MnO₂ (manganese dioxide) [Pnnm, #58], neutral point defect Fᵢ, 24-site supercell by r²SCAN => DOS near EF (about ±0.4 eV) 0.070 states/eV per atom, electron spin polarization in an energy window around EF 26.82 %, total spin moment per cell 1.001 μ_B, maximum site-projected spin moment 2.724 μ_B
YPd₆Ga₄ [P6̄m2, #187] by HSE12 => DOS near EF (about ±0.4 eV) 0.318 states/eV per atom
Hf₄NiSi [P4/mcc, #124] by r²SCAN-L => DOS near EF (about ±0.4 eV) 0.942 states/eV per atom
LaRh₆Si₃Sb [P6̄m2, #187], neutral point defect V_Rh (4-fold site), 33-site supercell by HSE => DOS near EF (about ±0.4 eV) 0.307 states/eV per atom
Zr5Ga4 [P63/mcm], Ta substituting for Zr (14-fold site), 1 in 20 by r²SCAN+SOC => DOS near EF (about ±0.4 eV) 0.825 states/eV per atom
InBiO₂ [R3̄m, #166], point defect Pb_In, substituted fraction x = 1/7 by r²SCAN => DOS near EF (about ±0.4 eV) 0.120 states/eV per atom
La₄PtSeS₂ [P2/m, #10] by r²SCAN => DOS near EF (about ±0.4 eV) 0.649 states/eV per atom
CaV₄O₈ [P1, #1], neutral point defect v_O (site 7 of 8), 26-site supercell by GGA-PBEsol (remark: doubtful: it relaxed to a cell whose proportions differ from the given one's by over 8%) => DOS near EF (about ±0.4 eV) 0.386 states/eV per atom, electron spin polarization in an energy window around EF 24.84 %, total spin moment per cell 5.858 μ_B, maximum site-projected spin moment 1.204 μ_B
TiAu8 [I4/mmm] by DFT-LDA => DOS near EF (about ±0.4 eV) 0.697 states/eV per atom
rhombohedral LaNiO₃ by HISS => DOS near EF (about ±0.4 eV) 0.197 states/eV per atom
NpS₂ [P4/nmm, #129] by OFR2 => DOS near EF (about ±0.4 eV) 1.291 states/eV per atom, electron spin polarization in an energy window around EF 76.23 %, maximum site-projected spin moment 3.486 μ_B
MnFe₂Si [Fm3̄m, #225], point defect Zn_Mn, Zn doping level: 12.5% by r²SCAN (remark: doubtful) => DOS near EF (about ±0.4 eV) 0.551 states/eV per atom, electron spin polarization in an energy window around EF 69.57 %, total spin moment per cell 19.01 μ_B, maximum site-projected spin moment 2.947 μ_B
Ti5Si3 [P63/mcm], Al substituting for Si, 1 in 18 by GGA-PBEsol => DOS near EF (about ±0.4 eV) 0.699 states/eV per atom
LaPtInGa₂ [P4/nmm, #129], neutral point defect Pt_La, 30-site supercell by HSEsol => DOS near EF (about ±0.4 eV) 0.371 states/eV per atom
Sr₂Ni₄SnAs₃ [P4̄m2, #115], point defect Pb_Sn, substituted fraction x = 1/4 by r²SCAN => DOS near EF (about ±0.4 eV) 0.613 states/eV per atom
TaWMo₃ [I4mm, #107], vanadium on the W site, substituted fraction x = 1/5 by MS0 => DOS near EF (about ±0.4 eV) 0.423 states/eV per atom
MoSi2C3 [P63mc], neutral C vacancy (next to 3 Mo and 1 Si), 48-atom cell by AM05 => DOS near EF (about ±0.4 eV) 0.340 states/eV per atom
Ti6Ga2C [Fm-3m] by HSE => DOS near EF (about ±0.4 eV) 0.661 states/eV per atom, electron spin polarization in an energy window around EF -17.04 %, maximum site-projected spin moment 0.304 μ_B
SrAg₇Zn₅ [C2, #5], neutral point defect Agᵢ, 26-site supercell by HSE => DOS near EF (about ±0.4 eV) 0.269 states/eV per atom
YZnGe [P63/mmc], Al substituting for Zn, 1 in 12 by r²SCAN+D3(BJ)-ATM => DOS near EF (about ±0.4 eV) 0.238 states/eV per atom
UNi₂As₂ [Cmme, #67], point defect Co_Ni (5-fold site), substituted fraction x = 1/12 by GGA-PBEsol => DOS near EF (about ±0.4 eV) 1.494 states/eV per atom, electron spin polarization in an energy window around EF 67.09 %, total spin moment per cell 12.79 μ_B, maximum site-projected spin moment 2.000 μ_B
Ba₂AgSn₂ [C2/m, #12] by OFR2 => DOS near EF (about ±0.4 eV) 0.564 states/eV per atom
La₃Ru [Pnma, #62], point defect Co_Ru, substituted fraction x = 1/8 by HSE12 => DOS near EF (about ±0.4 eV) 0.726 states/eV per atom
TiIrGe [Pnma, #62], neutral point defect Hᵢ, 24-site supercell by HSE => DOS near EF (about ±0.4 eV) 0.475 states/eV per atom
SnGeSi7C3 [Cm] by vdW-DF2 => DOS near EF (about ±0.4 eV) 0.162 states/eV per atom
Nb₈ReN₉ [R3m, #160], distant dopant pair by HSE => DOS near EF (about ±0.4 eV) 0.226 states/eV per atom
RuRh₂NiAl₄ [Amm2, #38] by SOGGA => DOS near EF (about ±0.4 eV) 0.309 states/eV per atom
SrCo₂O₃ [Cmmm, #65] by r²SCAN+rVV10 => DOS near EF (about ±0.4 eV) 0.403 states/eV per atom, electron spin polarization in an energy window around EF -52.83 %, maximum site-projected spin moment 1.152 μ_B
Sr₃InO [Pm3̄m, #221], point defect Cd_In, substituted fraction x = 1/8 by AM05 => DOS near EF (about ±0.4 eV) 0.624 states/eV per atom
Ti₃TaC [C2/m, #12], point defect O_C, substituted fraction x = 1/6 by GGA-PBEsol => DOS near EF (about ±0.4 eV) 1.020 states/eV per atom
SnSi3 [Pm], Bi substituting for Sn (site 3 of 3), 1 in 6 by GGA-PBEsol => DOS near EF (about ±0.4 eV) 0.211 states/eV per atom
ScZrRuCo [P4mm, #99] by r²SCAN => DOS near EF (about ±0.4 eV) 0.390 states/eV per atom, electron spin polarization in an energy window around EF 24.70 %, maximum site-projected spin moment 1.242 μ_B